Computed values

With PBE, we obtain for Al3InN4 (space group Pm-3m) a formation energy of -0.60 eV/atom.
With PBEsol, we obtain for Ge3N8Si2Sn (space group Pm, #6) (uniaxially strained by -0.5% along [100]) a longest distance from Si to its first shell of neighbours of 1.806 Å and a mean transverse strain of 0.121 %.
Calculations on NbMo2 (space group P-3m1) with PBEsol+SOC yield a density of states within about 0.2 eV of the Fermi level of 0.856 states/eV per atom and a mean Fermi velocity of 5.898 10⁵ m/s.
With PBEsol, we obtain for antifluorite GeMg2 (remark: without LO-TO splitting) a highest zone-center phonon frequency of 253 cm-1.
With PBE0, we obtain for CaO6SrTi2 (space group Amm2, #38) (-3% (001) biaxial strain, out-of-plane dimension fixed) a calculated band gap of 4.29 eV.
Calculations on AgF4Li (space group P2_1/c, #14) ([100] axis strained by +4.5%, remaining dimensions unchanged) with PBEsol (remark: doubtful) yield a hole mass (harmonic mean over directions) of 4.902 m_e.
With PBE, we obtain for a sheet of AsCrS4 (strained +1.5% along both in-plane axes) (remark: not the ground state) an electron affinity of 5.36 eV.
With PBE+U, we obtain for LiVSeO4 (space group Pnma) a largest spin moment on one atom of 1.910 μB.